DFT results

Q: What does PBEsol give for the tetragonal TiNbC2(1 1 0) surface [P4/mmm] (t_film = 8.8 Å)?
A: The density of electronic states g(E) within roughly 0.2 eV on either side of the Fermi level is 0.248 states/eV per atom.

Task: estimate the r2SCAN result for the monoclinic ScNiAl4(1 1 0) surface [P21/m] (t_film = 7.6 Å).
Answer: density of electronic states g(E) within roughly 0.2 eV on either side of the Fermi level 0.531 states/eV per atom

Q: What does rev-vdW-DF2 give for a 2D slab of hexagonal TiSe2 [P63/mmc] (N = 2 layers)?
A: The density of electronic states g(E) within roughly 0.2 eV on either side of the Fermi level is 0.368 states/eV per atom.

Q: What does r2SCAN+SOC give for the rhombohedral In5Bi(10-10) surface [R32] (t_film = 9.9 Å) (remark: doubtful: the cells may differ in a second way, such as a distortion that only some of them made, so their differences needn't come from the stated change)?
A: The density of electronic states g(E) within roughly 0.2 eV on either side of the Fermi level is 0.357 states/eV per atom.

Q: What does PBEsol give for the monoclinic ZrTi5C6(0 1 0) surface [C2/m] (t_film = 9.3 Å)?
A: The density of electronic states g(E) within roughly 0.2 eV on either side of the Fermi level is 0.432 states/eV per atom.

Q: What does HISS give for the rhombohedral Ti2Cr2C3N(11-20) surface [R-3m] (t_film = 4.4 Å)?
A: The density of electronic states g(E) within roughly 0.2 eV on either side of the Fermi level is 0.222 states/eV per atom.

Q: What does optB86b-vdW+U give for tetragonal HoFe2B2 [I4/mmm]?
A: The density of electronic states g(E) within roughly 0.2 eV on either side of the Fermi level is 0.778 states/eV per atom, the spin polarisation near the Fermi level is -40.68 % and the maximum local spin moment is 3.962 μ_B.

Task: estimate the PBEsol result for the (100) surface of Cr8N [P42/mnm] (8.2 Å film).
Answer: density of electronic states g(E) within roughly 0.2 eV on either side of the Fermi level 1.086 states/eV per atom